Calculated properties

- (MeCp)Ir(CHD)–purge–N2H4–purge sequence for thermal ALD of Ir on Ir(211), doses: 10 Pa for 2 s then 100 Pa for 10 s, with 5 s purges, chd: 1,3-cyclohexadiene: a mean-field microkinetic model on rev-vdW-DF2 (worse than guessing on published processes) (remark: this model missed its lab check; every site acts as a step edge in the model; the precursor already loosens a ligand as it lands; the model has no sink for the precursor's carbon, so any that stays limits growth; no growth of Ir, with solid C favoured; that may be false, as this functional puts deposition too far uphill; not yet steady; may be a numerical spike) net GPC (Ir, 100 °C) 0.14 atoms/nm²